Calculations on the 12 O atoms (those within 4 Å of the defect) at an O vacancy (charge +2; the missing O was bonded to 2 Ga and 1 Zn; nearest metals Zn at 1.6 Å, Ga at 2.2 Å, Ga at 2.6 Å, Zn at 3.2 Å and Ga at 3.3 Å) in amorphous gallium-zinc oxide (1:1 Ga:Zn) with r2SCAN (remark: not checked against measurements; a learned potential made the glass; includes a lasting rearrangement of the glass; without the cell's charged background, about 0.2 eV higher per unit of positive charge) yield a mean O 1s ΔBE (initial state, same atoms, defective minus defect-free) of 0.17 eV.
With r2SCAN, we obtain for the 11 non-hydroxyl O atoms (those within 4 Å of the defect) at interstitial H (charge -1; as a hydroxyl; nearest metals Zn at 2.5 Å, Zn at 2.6 Å, Zn at 2.7 Å, Zn at 2.8 Å and Zn at 2.9 Å) in amorphous gallium-zinc oxide (1:5 Ga:Zn) (remark: not checked against measurements; a learned potential made the glass; metals trap two of the electrons, and in HSE06 such forms are almost never as stable as charge +1; includes a lasting rearrangement of the glass; without the cell's charged background, about 0.2 eV higher per unit of positive charge) a mean O 1s ΔBE (initial state, same atoms, defective minus defect-free) of 0.04 eV.
With r2SCAN, we obtain for the 15 O atoms (those within 4 Å of the defect) at an O vacancy holding one H (charge -1; as H on metal; the missing O was bonded to 3 In and 1 Zn; nearest metals In at 2.0 Å, In at 2.0 Å, Zn at 2.3 Å, In at 2.7 Å and Zn at 3.2 Å) in amorphous In-Ga-Zn oxide (In:Ga:Zn = 4:2:3) (remark: not checked against measurements; a learned potential made the glass; it may ionize in a larger cell; metals trap two of the electrons, and in HSE06 such forms are almost never as stable as charge +1; without the cell's charged background, about 0.2 eV higher per unit of positive charge) a mean O 1s ΔBE (initial state, same atoms, defective minus defect-free) of -0.12 eV.
With r2SCAN, we obtain for the 11 O atoms (those within 4 Å of the defect) at an O vacancy holding one H (charge +1; as H on metal; the missing O was bonded to 2 Ga and 2 Zn; nearest metals Ga at 1.8 Å, Ga at 1.9 Å, Zn at 2.5 Å, Zn at 2.7 Å and Zn at 3.3 Å) in amorphous In-Ga-Zn-O (In:Ga:Zn = 1:1:4) (remark: not checked against measurements; a learned potential made the glass; includes a lasting rearrangement of the glass; without the cell's charged background, about 0.2 eV higher per unit of positive charge) a mean O 1s ΔBE (initial state, same atoms, defective minus defect-free) of 0.09 eV.